monoclinic VHf2NbC4(010) surface (C2/m), 7.9 Å thick layer
functional: HSEsol
E_vac − E_F: 3.62 eV